TM predicts that Au substituting for Hg in YHg3 (P63/mmc) (1 in 18) (remark: doubtful: it includes the strain energy of another functional's geometry) has a substitutional energy of -0.14 eV.
DFT (LDA) predicts that a Pb atom occupying a Ge lattice site in Sc2GeTe4 (C2/m) (1 in every 5 substituted) has a substitutional energy of -0.41 eV.
DFT (LDA) gives a Ni atom occupying a Ga lattice site in InGa2AlSb4 (P-42m) (1 in every 8 substituted) (remark: doubtful: it includes the strain energy of another functional's geometry) a substitutional energy of 1.58 eV.
DFT-PBEsol gives Os substituting for Fe in RuFeIr6 (P4/mmm) (1 in 4) a substitutional energy of 0.10 eV.
DFT-r2SCAN predicts that Sb substituting for Se (site 3 of 5) in Cd3Hg2Se5 (Cm) (1 in 15) has a substitutional energy of 2.17 eV.
PET-MAD-S 1.6 (machine-learned potential) predicts that Pb substituting for Bi in Bi2O2Te (I4/mmm) (1 in 10) has a substitutional energy of -0.19 eV.
DFT-r2SCAN gives a Sn atom occupying a Tl lattice site (site 1 of 2) in FrTlCl3 (Fm-3m) (1 in every 8 substituted) (remark: doubtful) a substitutional energy of -0.77 eV.
optB86b-vdW gives a Si atom occupying a Sb lattice site in BaInSb (Pnma) (1 in every 8 substituted) (remark: doubtful: it includes the strain energy of another functional's geometry) a substitutional energy of 1.26 eV.
MS-B86bl predicts that a Cl atom occupying a Se lattice site in TaMo3S6Se2 (P-6m2) (1 in every 8 substituted) (remark: doubtful: it includes the strain energy of another functional's geometry) has a substitutional energy of -0.87 eV.
DFT-r2SCAN gives a Ca atom occupying a Mg lattice site in Rb2MgMnF6 (P4/mmm) (1 in every 4 substituted) (remark: not the ground state) a substitutional energy of -0.88 eV.
PBEsol+SOC predicts that a Sb atom occupying an As lattice site in Sc3AsS2 (P-3m1) (1 in every 4 substituted) has a substitutional energy of 1.37 eV.
DFT-HSE06 predicts that an Au atom occupying a Si lattice site (4-fold site) in Pt2Si3 (P63/mmc) (1 in every 18 substituted) (remark: doubtful: it includes the strain energy of another functional's geometry) has a substitutional energy of 1.09 eV.
r2SCAN+SOC gives a Ga atom occupying a Pb lattice site in CaPb4S5 (I4/m) (1 in every 12 substituted) (remark: doubtful: it includes the strain energy of another functional's geometry) a substitutional energy of 0.88 eV.
r2SCAN+SOC predicts that a Sn atom occupying an In lattice site in Mg7In (Fm-3m) (1 in every 8 substituted) (remark: doubtful: it includes the strain energy of another functional's geometry) has a substitutional energy of 0.01 eV.
AM05 gives an Ir atom occupying a Ni lattice site in Ni3C (R-3c) (1 in every 24 substituted) (remark: doubtful: it includes the strain energy of another functional's geometry) a substitutional energy of 0.63 eV.
DFT-HSE06 predicts that a Zn atom occupying a Hg lattice site in RhHg2 (P4/mmm) (1 in every 16 substituted) has a substitutional energy of -0.28 eV.